Computed values

DD-PBE0 on HSE06 geometries run on monoclinic hafnium oxide (P2_1/c, no. 14), O interstitial (O_i), charge -1, spin 1/2, about C1 symmetry, nucleus: Hf with 8 O at 2.05 to 2.37 Å, 2.35 Å from the atom with the most spin (remark: this charge is never the stable one) finished: net spin on the atom (in its Voronoi cell) = -0.004 electrons
HSE06 hybrid DFT run on diamond cubic Si (Fd-3m), Zn on Si's site next to Zn on Si's site, charge +1, spin 1/2, about C2h symmetry, nucleus: Si with 4 Si at 2.35 to 2.36 Å, 3.82 Å from the atom with the most spin, mean of 2 alike (remark: probably depends on the cell's size; sensitive to the k-mesh) finished: net spin on the atom (in its Voronoi cell) = 0.015 electrons, net s spin on the atom (in its PAW sphere) = 0.001 electrons, net p spin on the atom (in its PAW sphere) = 0.007 electrons
HSE06 hybrid DFT run on 4H-silicon carbide, Mg incorporated on the Si sublattice (Mg_Si), 4H polytype, charge +1, spin 3/2, on the quasi-cubic site of Si, about C3v symmetry, nucleus: Si with 4 C at 1.86 to 1.88 Å, 1.86 Å from the atom with the most spin, mean of 6 alike finished: net spin on the atom (in its Voronoi cell) = 0.002 electrons, net s spin on the atom (in its PAW sphere) = -0.003 electrons, net p spin on the atom (in its PAW sphere) = -0.004 electrons, net d spin on the atom (in its PAW sphere) = 0.009 electrons